Simulation summary

Within r²SCAN+rVV10, rock-salt PbTe [Fm-3m] is found to have a lowest optical phonon frequency of 35 1/cm and a highest zone-centre phonon wavenumber with the longitudinal-optical (LO) correction of 119 1/cm. ScTeCl [Pmmn] was studied in r²SCAN+rVV10, where its lowest optical phonon frequency equals 57 1/cm and its highest zone-centre phonon wavenumber with the longitudinal-optical (LO) correction equals 312 1/cm.